At the PBEsol ΔSCF on r2SCAN+rVV10 geometries level, a surface Hf atom (bonded to 5 O, and to F of the adsorbate; 1.4 Å below the adsorbate-free surface's top heavy atom) beside reacted WF6 (split into F5H2NW (with NH2 from the slab, on Hf and O) and F (on Hf)) on aminated (001)-oriented monoclinic HfO₂ with surface densities of 3.8 nm⁻² for bridging NH₂ and 3.8 nm⁻² for bridging OH (coverage = 0.95/nm2) (remark: its lab check passed, but had no case like this; the surface is metastable, as it has a lower form; other products may be lower; less sure for a transition metal in a compound) shows a Hf 4f7/2 binding energy shift relative to the substrate peak of 0.03 eV.
At the PBEsol ΔSCF on r2SCAN+rVV10 geometries level, a Hf atom (in C8H25HfN4; bonded to 4 N, and to 2 F of the surface) of reacted Hf(NMe2)4 (turned into C8H25HfN4 (with H from the slab, on F)) on GaN(10-10), with one F on each top Ga and one H on each top N (coverage = 1.01/nm2) (remark: not checked against measurements; other products may be lower; less sure for a transition metal in a compound) shows a change in hafnium 4f7/2 binding energy from Hf bound to 4 N in tetrakis(dimethylamino)hafnium gas of 1.54 eV.
At the r2SCAN ΔSCF on r2SCAN+rVV10 geometries level, a Hf atom (in Cl3Hf; bonded to 3 Cl, and to 3 O of the surface) of reacted HfCl4 (split into Cl3Hf (on O and Y) and Cl (on Y)) on hydroxylated (111) surface of bixbyite-type Y₂O₃ with a bridging OH coverage of 3.1 nm⁻² (coverage = 0.52/nm2) (remark: not checked against measurements; other products may be lower; less sure for a transition metal in a compound) shows a Hf 4f7/2 XPS peak shift in binding energy, referenced to Hf with 4 bonded Cl neighbours in HfCl₄ vapour of -4.03 eV, a Hf 4f7/2 BE shift, initial-state part (reference: Hf bonded to 4 Cl in gas-phase HfCl₄) of -2.90 eV and a final-state component ΔE_final of the Hf 4f7/2 shift from Hf bonded to 4 Cl in HfCl₄ gas of -1.13 eV.
According to RPBE ΔSCF on r2SCAN+rVV10 geometries, a Hf atom (in C6H18HfN3; bonded to 3 N, and to 2 O of the surface) of the adsorbed product of the step Hf(NMe2)4 → Hf(NMe2)3* + NMe2* on W(110), with half a layer of O in threefold hollows (2×1) (coverage 0.88 per nm²) (remark: not checked against measurements; the product may have lower forms; less sure for a transition metal in a compound) has a ΔBE(Hf 4f7/2) + Φ(adsorbate-free surface), relative to Hf coordinated to 4 N in gaseous Hf(NMe2)4 of 0.36 eV.
According to PBEsol ΔSCF on r2SCAN+rVV10 geometries, a Hf atom (in C11H25HfN3; bonded to 3 N and 5 C, and to O of the surface) of reacted HfCp(NMe2)3 (turned into C11H25HfN3 (with H2 from the slab, on O)) on hydroxylated β-Ga2O3(010), with 5.8 terminal OH and 5.8 bridging OH per nm² (coverage 0.73 per nm²) (remark: not checked against measurements; other products may be lower; less sure for a transition metal in a compound) has a Hf 4f7/2 BE shift vs. Hf bound to 3 N and 5 C in CpHf(NMe2)3 vapor of 0.64 eV.
At the r2SCAN ΔSCF on r2SCAN+rVV10 geometries level, a Hf atom (bonded to 4 Cl, and to 2 Ge of the surface) of intact adsorbed HfCl4 on (100)-oriented Si₀.₅Ge₀.₅ with a bare surface (tilted dimers, p(2×2) superstructure) (coverage = 0.82/nm2) (remark: not checked against measurements; one random arrangement of the alloy; less sure, as electrons probably drifted into a level that the hole pulls down; less sure for a transition metal in a compound) shows a Hf 4f7/2 XPS peak shift in binding energy, referenced to Hf with 4 bonded Cl neighbours in HfCl₄ vapour of -2.16 eV and a final-state component ΔE_final of the Hf 4f7/2 shift from Hf bonded to 4 Cl in HfCl₄ gas of -2.47 eV.
At the HSE06 ΔSCF on r2SCAN+rVV10 geometries level, a Hf atom (bonded to 4 I, and to Ge of the surface) of intact adsorbed HfI4 on pristine p(2×2)-reconstructed Ge(100) with buckled dimers (coverage = 0.78/nm2) (remark: not checked against measurements; less sure, as electrons probably drifted into a level that the hole pulls down; less sure for a transition metal in a compound) shows a Hf 4f7/2 XPS peak shift in binding energy, referenced to Hf with 4 bonded I neighbours in HfI₄ vapour of -1.82 eV.
At the PBEsol ΔSCF on r2SCAN+rVV10 geometries level, a Hf atom (bonded to 4 N, and to 2 N of the surface) of intact adsorbed Hf(NEtMe)4 on bare, unpassivated (101̄0) AlN (coverage = 0.59/nm2) (remark: not checked against measurements; partly dissociated, with a bond stretched by over 18%; at best metastable, as a reacted form is lower; less sure for a transition metal in a compound) shows a Hf 4f7/2 core-level shift with respect to Hf bound to 4 N in gas-phase TEMAH of 1.45 eV.